r²SCAN predicts that CaYbNi$_4$ in No. 216 has a maximum local magnetic moment of 0.28 μB, a spontaneous magnetization of 0.14 T, an absolute value of the spin polarization at E$_F$ of 43 % and a ferromagnetic stabilization energy relative to the lowest competing magnetic order of 5 meV per magnetic atom. r²SCAN+rVV10 gives Y$_4$In$_2$Se$_7$ in No. 11 an average volume per atom of 28 Å³ per atom. HSE06 predicts that Ba$_2$ZnS$_3$ in No. 62 has a net magnetization of 0.0 μ_B/atom. r²SCAN predicts that Tm$_6$ZnSb$_2$ in No. 189 has an average volume per atom of 26 Å³ per atom. r²SCAN predicts that the (010) surface of CsZr4In2Ga2 in Cmmm has an E$_{surf}$ of 0.2 J/m². r²SCAN predicts that Ca$_2$Hf$_3$S$_8$ in No. 55 has an average volume per atom of 25 Å³ per atom. r²SCAN with the RPA's correction predicts that MoIr in No. 123 has a mean formation energy of a set of vacancies (RPA-corrected) of 3.41 eV. r²SCAN+U predicts that Sr$_3$Co$_2$O$_6$ in No. 12 has a ρ of 5.29 g/cc and a formation energy with respect to competing phases of 26 meV per atom.